DFT results

1. amorphous InGaZnO4 quenched at 270 K/ps, O atom (bonded to 1 In and 2 Ga at 1.89 to 2.14 Å), quenched, defect-free, sample ID 6: HSE06 on r2SCAN geometries (remark: such values missed their lab check; a learned potential made the glass) ¹⁷O quadrupole coupling constant (C_Q) 5.61 MHz
2. the gas-phase reaction SiH2(NEt2)2 + HF → SiHF(NEt2)2 + H2: transition-state theory on PBE0-D3(BJ) (remark: not checked against measurements; the barrier from the reactants' complex may be much higher) log10 of the pseudo-first-order rate constant in s⁻¹ at 100 Pa of co-reactant and 200 °C -8.3, log10 of the pseudo-first-order rate constant in s⁻¹ at 100 Pa of co-reactant and 300 °C -6.5, log10 of the pseudo-first-order rate constant in s⁻¹ at 100 Pa of co-reactant and 400 °C -5.3
3. inward diffusion of H at the Ru/Si-terminated CsCl-type RuSi(110) surface, the most weakly bound atom of an adsorbed layer of 9.6 H atoms/nm² (7 per cell), with the others left on the surface, from its most stable site on the surface to that up to 2.15 Å deep, no tunneling: rev-vdW-DF2 + harmonic transition-state theory (remark: not checked against measurements) log10 k (k in s⁻¹) at 200 °C -1.1, log10 k (k in s⁻¹) at 300 °C 1.3, log10 k (k in s⁻¹) at 400 °C 3.1
4. cubic Ag (silver) [Fm-3m, cubic], In-Pt complex formed by replacing two Ag atoms with one In and one Pt, periodic simulation cell of 108 sites: r²SCAN In–Pt distance in the lowest-energy configuration found 2.78 Å
5. titanium at a Σ13 (510)[001] symmetrical tilt grain boundary in body-centered cubic molybdenum, Mo-site substitution, solute areal density 3.95 nm⁻²: PBEsol + Landauer transport (remark: the same calculation in r2SCAN missed its lab check on pure metals' clean boundaries; may not be converged) increase in resistance-area product over the clean boundary 0.091 fΩ m², Sharvin-corrected specific resistance 0.651 fΩ m², average electron reflection coefficient 45.3 %, Landauer conductance divided by cross-sectional area 0.6959 ×10¹⁵ S/m²
6. the aqueous oxidation of the Si-As bond of SiH2(OH)-AsH2 (a cluster model of arsenic-doped silicon) by H2O2, 3 further explicit waters, etchant at 1 mol/L, multistep oxidation: r2SCAN-D4/SMD//B3LYP-D4 (remark: this method missed its lab check) free energy of the pre-reaction complex with respect to the isolated reactants at 25 °C 18.7 kJ mol⁻¹, ΔGIM relative to the sum of the isolated reactants (adduct intermediate, T = 25 °C) 55.5 kJ mol⁻¹, Gibbs energy of the second transition state relative to the separated reactants (As-O forms, Si-As breaks, O-O breaks and 2 H transfers, 25 °C) 55.4 kJ/mol, relative free energy of the product complex (PC) at 25 °C, with the sum of the isolated reactants set to zero -362.2 kJ mol⁻¹
7. amorphous 3:1:2 indium-gallium-zinc oxide, Zn atom (bonded to 4 O at 1.94 to 2.00 Å), quenched, defect-free, sample ID 4: r²SCAN (remark: such values missed their lab check; a learned potential made the glass) ⁶⁷Zn quadrupole coupling constant (C_Q) 21.6 MHz, ηQ 0.14
8. Si(100)(2×1)-Cl, one Cl atop each dimer atom, etch step Cl2(g) → Cl (held as an anion, near the surface but with no covalent bond to it) + Cl (on a further Si and a further Si), with the surface's Si-Si parted (the first reaction of Cl2 near the Si-Si back bond of (*Si)SiCl3; once the site has reacted with 2 Cl2; Ge in place of one of the site's Si neighbours), surface unit cell of 1.18 nm²: r2SCAN+rVV10 (remark: includes the strain of a crowded layer) ΔZPE of activation from the adsorbed state 0.01 eV, ZPVE correction to the saddle-point energy relative to isolated reactants 0.02 eV, zero-point correction to the adsorption energy before reaction 0.01 eV, change in zero-point energy from the separated reactants to the product 0.03 eV
9. α-Al2O3 [R-3c], Ag on Al's site, in its lowest form at each charge: HSE06 (remark: the supercell may bias an open shell's anisotropy; not checked against measurements) slope of the defect formation energy versus biaxial strain in the (001) plane (tensile positive) for charge state 0 -242 meV/%, strain coefficient of the formation energy for uniaxial stress along [100], tension positive, charge state q = 0 -85 meV/%
10. monoclinic HfO2 [P21/c], interstitial Cu, net spin 0 μB at charge +3 and 1 μB at charge +2: DD-r2SCAN mass-weighted displacement ΔQ between charge states +3 and +2 1.95 amu^½ Å, peak atomic displacement for the +3/+2 charge-state pair 0.10 Å
11. nickel at the coincidence-lattice interface of rhodium (111) with the titanium-terminated (111) face of TiN, A = 1.00 nm² per solute, coincidence lattice of 16:13 surface meshes, azimuthal rotation 13.9°, TiN strained by -0.4% and -0.4%: PBEsol (remark: the same calculation in r2SCAN missed its lab check; an idealized interface, with no sites tried inside the TiN; the conductor would break within itself first) Rice-Wang strengthening energy per solute atom (positive = strengthening, negative = embrittling), solute remaining on the TiN surface 0.31 eV
12. gas-phase dissociative electron attachment e⁻ + BuPO3H2 → CH3CH2CH2CH2P(O)OH + OH⁻, parent molecule: butylphosphonic acid: ωB97M-V//ωB97X-D3(BJ) (remark: not checked against measurements) thermodynamic threshold energy at 0 K 3.41 eV
13. bare Ru(0001) surface, HfCl4 adsorbed on a full inhibitor layer of diethyl sulfide (bound by Et2S → C2H5S* + C2H5*; 2.5 per nm²), less one molecule per cell,, 1.57 nm² surface unit cell: optB88-vdW//r2SCAN+rVV10 (remark: not checked against measurements) E_ads of the molecule (negative = bound) -2.53 eV
14. free pair of neutral xenon and tantalum atoms, lowest state found, E(AB) − E(A) − E(B): scalar-relativistic CCSD(T) (remark: not checked against measurements; lacks spin-orbit coupling, which matters here) E_int at R = 2 Å 7.197 eV, E_int at R = 2.2 Å 3.311 eV, E_int at R = 2.4 Å 1.510 eV, E_int at R = 2.6 Å 0.708 eV, E_int at R = 2.8 Å 0.351 eV, E_int at R = 3 Å 0.184 eV
15. NH2/NH-terminated amorphous Si3N4 (4.3 NH2/nm², 4.3 NH/nm²), reaction N-H* + Hf(MeCp)2Me2 → N-Hf(MeCp)Me2* + MeCpH (Hf(MeCp)2Me2 = dimethylbis(methylcyclopentadienyl)hafnium), 2.33 nm² surface unit cell: HSE06-D3(BJ)//r2SCAN+rVV10 (remark: r2SCAN+rVV10 missed its lab check on barriers; its edge-sharing tetrahedra may be unusually reactive; one patch of a glass that a learned potential made; the slab has a lower form) activation barrier from the adsorbed state 1.85 eV, transition-state energy relative to the separated reactants 0.84 eV
16. CuAu-I ordered As2GaIn, Tc on the Ga site, M_tot = 1 μ_B at q = +1, M_tot = 0 μ_B at q = 0: HISS mass-weighted displacement ΔQ between charge states +1 and 0 1.23 amu^½ Å, peak atomic displacement for the +1/0 charge-state pair 0.03 Å